When Ti7Si3 (Cmme) is calculated with r2SCAN meta-GGA, the net magnetization is 0.00 Bohr magnetons per atom.